Calculated properties

Task: estimate the hybrid DFT (HSE06) result for monoclinic RbS₄U (space group C2/c).
Answer: calculated E_g^dir 1.85 eV

Task: estimate the DFT (r2SCAN) result for orthorhombic Ca₂NSn (space group Cmcm).
Answer: calculated bandgap energy 0.0 eV

Q: What does DFT (r2SCAN) give for monoclinic AlNi₃Si (space group C2/m)?
A: The real part ε_1 of the complex permittivity for 633 nm light is -3.5 and the Im(ε) at 633 nm is 13.

Q: What does r2SCAN+rVV10 give for Pd2VTe6 (space group C2/m)?
A: The average volume per atom is 25 Å³ per atom.